First-principles data

3C-SiC [F-43m], interstitial Ta, charge +3 by r2SCAN -> nearest-neighbor Ta–C distance 1.88 Å, bond-stretching force constant k between Ta and its nearest C neighbor 29.1 eV/Å², distance between Ta and its 2 nearest Si neighbours 2.25 Å, harmonic tantalum–silicon stretch constant for the 2 closest silicon atoms 20.8 eV/Å², Ta–C distance (2nd to 5th nearest C atoms) 2.30 Å, radial force constant k_r between Ta and each of the 2nd to 5th closest neighbouring C atoms 6.1 eV/Å²
hydrogenated amorphous silicon nitride (SiN:H) with 20% H (modelled as Si44N62H26), reaction Si-H + NH3 → Si-NH2 + H2 of one molecule with one Si-H bond, at one 1.49 Å bond picked for a low product, with the attacked Si bonded to 1 H and 3 N, and the leaving H to 1 Si, at the transition state by r2SCAN+rVV10 (remark: the glass is a bond-switching model) -> imaginary frequency ν‡ with the rest of the glass network frozen 1249 cm^-1, interatomic distance from the attacked Si center to the leaving-group H 1.80 Å, Si(attacked)–N(molecule) distance 1.90 Å, distance between the N of the molecule and the transferred H 1.32 Å, distance d between the departing hydrogen and the hydrogen being transferred 0.98 Å
fluorinated (001) surface of monoclinic HfO2 with a bridging F coverage of 7.6 nm⁻², O atom (bonded to H and C, and to Hf of the surface; donating an H bond to O) of intact adsorbed MeOH, adsorption density 0.95 nm⁻² by HSE06 ΔSCF on r2SCAN+rVV10 geometries (remark: its lab check passed, but had no case like this; one of several forms of this termination; the surface is metastable, as it has a lower form) -> O 1s core-level binding energy (CLBE, from the surface's pre-adsorption vacuum level, aligned to one measured peak) 539.43 eV, O 1s chemical shift referenced to the substrate's own O 1s line 2.95 eV
the gas-phase dissociative ionization e⁻ + SiCl(OSiH3) → Si(OSiH3)⁺ + Cl + 2 e⁻ by B2GP-PLYP-D3(BJ)//ωB97X-D3(BJ) (remark: not checked against measurements) -> thermodynamic threshold energy at 0 K 10.78 eV
adsorbate-free Ir (111) facet, surface Ir atom (bonded to H and 9 Ir; 0.1 Å above the adsorbate-free surface's top heavy atom; one of 2 alike) beside the adsorbed product of the step H2 → H* + H* (H2 dissociates at a bond to H), adsorption density 0.98 nm⁻² by r2SCAN ΔSCF on r2SCAN+rVV10 geometries (remark: the product may have lower forms) -> Fermi-referenced Ir 4f7/2 XPS binding energy calibrated to a single measured peak 60.54 eV, Ir 4f7/2 chemical shift referenced to the substrate's own Ir 4f7/2 line -0.27 eV, initial-state contribution to the Ir 4f7/2 core-level shift relative to the substrate peak -0.44 eV, final-state (screening) contribution to the Ir 4f7/2 binding energy shift from the substrate line 0.17 eV
IrAl(001)/BaTiO3(001)/IrAl(001) capacitor (P4mm film, Ir-terminated electrodes) under short-circuit boundary conditions, 16 cation planes thick, ending in TiO2 below and BaO above, CsCl-type IrAl strained to fit the film, abrupt single-domain model, at the top electrode by TASK on r2SCAN+rVV10 geometries (remark: the same calculation in r2SCAN+rVV10 missed its lab check; the electrode is strained by up to 6.2%; carriers spilled into the film in r2SCAN+rVV10, so barriers and fields reflect a pinned band edge, not the interface; includes any change in the interface's bonding) -> change in electron barrier height on polarisation reversal (pointing away from the electrode minus towards it) -1.06 eV
polar orthorhombic (Pca21) Hf0.5Zr0.5O2 with Y on 12.5% of the cation sites and compensating vacancies on 3.12% of the O sites, (001) film at -2% biaxial strain, one quasi-random Hf14Zr14Y4O62 cell, single domain, axis 1 the long one and 3 along the polarization as counted from fluorite by PBEsol (remark: not checked against measurements) -> effective piezoelectric coefficient d33,f of a clamped film along the film normal -0.30 pm/V
amorphous Si3N4 with surface densities of 4.3 NH2 and 4.3 NH per nm², inhibitor layer of isopropanol (bound by iPrOH → C3H7O* + H*, opening a bond of the surface), surface cell area 1.16 nm² by ωB97M-V//r2SCAN+rVV10 (remark: r2SCAN+rVV10 missed its lab check on layers' densities and losses; one patch of a glass that a learned potential made; sensitive to the site; the slab has a lower form; this layer may not form) -> ΔE_rxn per added molecule, 0 → 0.9 nm⁻² -1.88 eV
the reactant complex of the gas-phase reaction MoH2Cp2 + SiH3NHSiH3 → MoH(N(SiH3)2)Cp2 + H2, singlet; second reactant: a molecular model of an imide bridge; surface modeled: silicon nitride by PW6B95-D3(BJ)//ωB97X-D3(BJ) (remark: not checked against measurements) -> relative enthalpy at 298 K (vs. separated reactants) -31.1 kJ mol⁻¹
Ag/1H-MoSe2 free-standing monolayer with one Se2 double vacancy, both Se atoms of a column removed (one Ag atom) by rev-vdW-DF2 on r2SCAN+rVV10 geometries (remark: the same calculation in r2SCAN+rVV10 missed its lab check) -> E_ads at the most favorable site, referenced to the isolated atom, positive for binding 2.09 eV, saddle-point energy for passing through, measured from the free-atom limit 0.66 eV, energy at the most stable site relative to an adatom on the pristine sheet -1.39 eV, relative energy of the pass-through transition state (zero: adatom on pristine sheet) 1.36 eV
gas-phase reaction ZnMe(iPr) → ZnMe + iPr by a collision-limit estimate on ωB97M-V//PBE0-D3(BJ) (remark: not checked against measurements) -> upper-limit estimate of log10(k_∞ / s⁻¹) at T = 200 °C -9.9, upper-limit estimate of log10(k_∞ / s⁻¹) at T = 300 °C -4.9, upper-limit estimate of log10(k_∞ / s⁻¹) at T = 400 °C -1.4
Pd3Si-terminated Fe2P-type Pd2Si(0001) / 4 atomic planes of hcp Ru(0001) / Pd3Si-terminated Fe2P-type Pd2Si(0001) junction, stack listed bottom to top, 3:19:3 surface unit cells, maximum strain 3.3%, twist between close-packed rows of successive crystals 3° then 3°, leads aligned by r2SCAN (remark: an idealized interface; a lower structure may exist) -> interlayer spacing (between the Ru and the upper Pd2Si) 2.32 Å, closest Ru–Si contact between the ruthenium layer and the Pd2Si above it 2.38 Å, closest Ru–Pd contact between the ruthenium layer and the Pd2Si above it 2.67 Å
cobalt substituted on the Al sublattice at the symmetric (101)[010] tilt grain boundary in θ-CuAl2, solute coverage of 1.08 nm⁻² by PBEsol (remark: not checked against measurements; a lower structure of the clean boundary exists) -> ΔE_seg, most stable site, referenced to the like site in bulk CuAl2 (negative for binding) -1.00 eV
bare a-InGaZnO4, Hf atom (bonded to 4 N, and to 2 O of the surface) of intact adsorbed Hf(NMe2)4, adsorption density 0.86 nm⁻² by PBEsol ΔSCF on r2SCAN+rVV10 geometries (remark: its lab check passed, but had no case like this; one small patch, and a learned potential made the glass; partly dissociated, with a bond stretched by over 18%; its calibration, in a metal, may not carry over; less sure for a transition metal in a compound) -> Hf 4f7/2 core-level binding energy (CLBE, from the surface's pre-adsorption vacuum level, aligned to one measured peak) 21.91 eV
SiHBr* dissociation to SiH* and Br* on C54-phase TiSi2(131) with mixed Si/Ti termination (indexed with a < b < c) by RPBE//rev-vdW-DF2 -> activation energy from the adsorbed reactant 0.03 eV
solution-phase equilibrium [NbO(O2)(OH)2(H2O)2]⁻ ⇄ [NbO(O2)(OH)3(H2O)]²⁻ + H⁺ (solvent: water), ligand, in any protonation state: peroxide by LC-ωPBE-D3(BJ)/SMD//B3LYP-D4 with no outer waters and a literature proton hydration energy (remark: the same calculation in ωB97M-V/SMD missed its lab check; the method's mean absolute error on like measurements is 4.1 log units) -> pK_a at 25 °C 13.6